DFT results

| Formula | Case | Theory | Remark | Ta 4f7/2 relative binding energy (substrate line set to zero) [eV] | Initial-state component of the Ta 4f7/2 binding energy shift with respect to the substrate line [eV] | Final-state component of the Ta 4f7/2 CLS (referenced to the substrate line) [eV] |
|---|---|---|---|---|---|---|
| clean, distorted cubic TaN(100) surface | surface Ta atom (bonded to 4 N, and to N of the adsorbate; 0.5 Å below the adsorbate-free surface's top heavy atom) beside intact adsorbed W(NtBu)2(NMe2)2, surface coverage 0.65 nm⁻² | r2SCAN ΔSCF on r2SCAN+rVV10 geometries | its lab check passed, but had no case like this; the thin slab distorts; the surface is metastable, as it has a lower form; the slab is probably too thin, so it may be 0.4 eV off; at best metastable, as a reacted form is lower; a bond of the surface opens | -0.53 | -0.76 | 0.23 |